(100)-oriented In3Ga2Te5 surface in I4/mmm, film thickness 8.6 Å / HSE12 / calculated band gap: 0.0 eV